Formula  Space group  System  Functional  Remark  Result
cleavage of the Ge–O bond by aqueous HF2⁻ in the Ge(OH)3-OGe(OH)3 cluster model of GeO2  -  no explicit water beyond the model, etchant concentration 1 mol·L⁻¹, associative mechanism  ωB97M-V/SMD//B3LYP-D4  this method missed its lab check; with so few waters the separated reactants lie too high, so the etchant seems too reactive  relative Gibbs energy of the pre-reactive complex (25 °C, separated reactants as zero) -19.8 kJ/mol; free energy of the Ge–F bond-forming transition state TS1 relative to the isolated reactants at 25 °C -7.8 kJ/mol; G(adduct intermediate) − G(separated reactants) at 25 °C -16.6 kJ/mol; free energy of the product complex with respect to the isolated reactants at 25 °C -42.9 kJ/mol
wet chemical oxidation of the Si-Ge bond in SiGe (cluster model SiH2(GeH3)-GeH3) by aqueous H2O2  -  with 2 extra water molecules treated explicitly, 1 mol L⁻¹ etchant, oxidation via a multistep mechanism  ωB97M-V/C-PCM//B3LYP-D4  this method missed its lab check; the change with temperature is unreliable; ωB97M-V's barriers for Ge and SiGe are far above those from measured etch rates  log10 k (Eyring, per bond, k in s⁻¹, 80 °C, 1 M etchant) -8.5
Ru(0001)-(2×2) with 0.25 ML of O in hcp sites  -  N atom (bonded to 2 H and C, and to Ru of the surface) of intact adsorbed MeNH2, 0.99 nm⁻² coverage  r2SCAN ΔSCF on r2SCAN+rVV10 geometries  not checked against measurements  core-level N 1s binding-energy shift (relative to N bonded to 2 H and C in gaseous MeNH2, after adding the adsorbate-free surface's work function) -0.12 eV; initial-state part of the N 1s shift (relative to N bonded to 2 H and C in gaseous MeNH2, after adding the adsorbate-free surface's work function) 3.01 eV; final-state (screening) part of the N 1s shift (relative to N bonded to 2 H and C in gaseous MeNH2, after adding the adsorbate-free surface's work function) -3.13 eV
α-cristobalite SiO2(101) with 4.9 single silanols per nm²  -  reaction Ge-O-H* + SiH(NMe2)3 → Ge-O-SiH(NMe2)2* + HNMe2 (next cycle's ligand exchange; following O-H* + GeCl4 → O-GeCl3* + HCl and then O-GeCl3* + H2O → O-GeCl2(OH)* + HCl and then O-GeCl2(OH)* + H2O → O-GeCl(OH)2* + HCl and then O-GeCl(OH)2* + H2O → O-Ge(OH)3* + HCl; the grafted Ge is bonded to one O of the surface), 1.63 nm² cell  HSE06-D3(BJ)//r2SCAN+rVV10  not checked against measurements  E(pre-reaction complex) − E(surface) − E(gas-phase reactant) -1.18 eV; E(separated products) − E(separated reactants) -1.06 eV; reaction energy ΔE at the best site sampled, with reactants and products at infinite separation -1.18 eV; energy of the adsorbed products relative to the separated reactants, prior to desorption -1.57 eV; energy change on desorption of the product molecule (adsorbed → gas) 0.51 eV
clean Co(0001)  -  ordered monolayer of the carboxylic acid C12H24O3 (R-COOH → RCOO* + ½ H2, R = 11-hydroxyundecyl), 3.81 molecules/nm², 1 per cell  rev-vdW-DF2  this kind of calculation missed its lab check; such changes were mostly too negative  work-function modification Δϕ due to the coating -2.43 eV
breaking of the Si-N bond by F⁻(aq) in silicon nitride modeled as the cluster Si(OH)3-NHSiH3  -  microsolvated by 6 extra waters, 1 mol/L etchant, associative route  ωB97M-V/SMD//B3LYP-D4  this method missed its lab check; the change with temperature is unreliable; ωB97M-V's Si-N barriers are far below those from measured etch rates  Δ‡G at 80 °C (greatest increase from the reactants or any preceding local minimum) 59.8 kJ/mol; log10 k (Eyring, per bond, k in s⁻¹, 80 °C, 1 M etchant) 4.0
cubic OsAl intermetallic  No. 221  migration of the Ar interstitial, Ar adjacent to 3 Os and 2 Al at the highest saddle of the three-dimensional diffusion path, with host Os shifted out of lattice positions  r2SCAN  -  lower vibrational energy ħω of Ar perpendicular to the migration path (host atoms fixed) 39 meV; ħω of Ar (stiffer of two modes perpendicular to the path, fixed host) 56 meV
β-Si3N4(0001) covered with NH2 (6.0 nm⁻²) and NH (6.0 nm⁻²)  -  band of the Si-N stretch of NH2 bonded to Si (2 modes per cell) at the reacting site after the step N-H* + Mo(NtBu)2(NMe2)2 → N-Mo(NtBu)2(NMe2)* + HNMe2, 1.5 nm² supercell  rev-vdW-DF2  such values missed their lab check in r2SCAN+rVV10; the product may have lower forms  mean harmonic wavenumber weighted by IR intensity 821 cm^-1